Computed values

- Be2Cd3Se4Te [Imm2, no. 44]: MACE-MPA-0 (machine-learned potential) bulk modulus 52 GPa
- Ni4CoCu3O8 [R-3m]: CHGNet 0.3.0 (machine-learned potential) bulk modulus 158 GPa
- CrPdNi2 [F222]: MACE-MPA-0 (machine-learned potential) bulk modulus 168 GPa
- Sc2S2Se [R-3m, no. 166]: rev-vdW-DF2 bulk modulus 37 GPa